Simulation summary

DFT-r2SCAN predicts that Zr6CO (#155) has an average volume per atom of 18.6 Å³/atom.

r2SCAN+rVV10 predicts that Ga7P7H3Cl3 (#8) has a net spin moment of 0.00 μB/atom.